Simulation summary

cubic PdPt3Sn8 intermetallic (#221) / PET-MAD-S 1.6 (machine-learned potential) / S-wave velocity of the polycrystalline material 1.467 km/s / Θ_D (elastic) 173.8 K
orthorhombic BaVNiAsP (#20) / PET-OMat-S (machine-learned potential) / S-wave velocity of the polycrystalline material 2.334 km/s / Θ_D (elastic) 283.4 K
YNiAlGa (Cmc21) / PBEsol / S-wave velocity of the polycrystalline material 3.083 km/s / Θ_D (elastic) 396.7 K
tetragonal Pt3Ni5 intermetallic (#123) / r²SCAN / S-wave velocity of the polycrystalline material 2.540 km/s / Θ_D (elastic) 364.9 K